{"formula": "GaAlN2", "sg": "P3m1", "xc": "r2SCAN+SOC", "magnitude of the valence-band spin splitting [meV]": 0.00, "CB spin splitting [meV]": 0.00}
{"formula": "tetragonal LiCdInF6", "sg": "P42nm", "xc": "r2SCAN+SOC", "magnitude of the valence-band spin splitting [meV]": 0.00, "CB spin splitting [meV]": 0.00}
{"formula": "monoclinic NaSrVS4", "sg": "P21/m", "xc": "r2SCAN+SOC", "magnitude of the valence-band spin splitting [meV]": 0.00, "α (VB spin splitting) [eV Å]": 0.00, "CB spin splitting [meV]": 0.00, "k-linear conduction-band spin-splitting coefficient [eV Å]": 0.00}
{"formula": "orthorhombic K2Ni3S4", "sg": "Fddd", "xc": "r2SCAN+SOC", "magnitude of the valence-band spin splitting [meV]": 0.00, "α (VB spin splitting) [eV Å]": 0.00, "CB spin splitting [meV]": 0.00, "k-linear conduction-band spin-splitting coefficient [eV Å]": 0.00}
{"formula": "monoclinic Rb2NaZn2H5C4O14", "sg": "P21/c", "xc": "r2SCAN+SOC", "magnitude of the valence-band spin splitting [meV]": 0.00, "α (VB spin splitting) [eV Å]": 0.00, "CB spin splitting [meV]": 0.00, "k-linear conduction-band spin-splitting coefficient [eV Å]": 0.00}
{"formula": "monoclinic C6H18O8P2Zn", "sg": "C2/c", "xc": "r2SCAN+SOC", "magnitude of the valence-band spin splitting [meV]": 0.00, "α (VB spin splitting) [eV Å]": 0.00, "CB spin splitting [meV]": 0.00, "k-linear conduction-band spin-splitting coefficient [eV Å]": 0.00}
{"formula": "triclinic C28H24Cd2N6O12", "sg": "P-1", "xc": "r2SCAN+SOC", "magnitude of the valence-band spin splitting [meV]": 0.00, "α (VB spin splitting) [eV Å]": 0.00, "CB spin splitting [meV]": 0.00, "k-linear conduction-band spin-splitting coefficient [eV Å]": 0.00}
{"formula": "Ca(AsF6)2", "sg": "I-42d", "xc": "r2SCAN+SOC", "magnitude of the valence-band spin splitting [meV]": 0.00, "CB spin splitting [meV]": 0.00}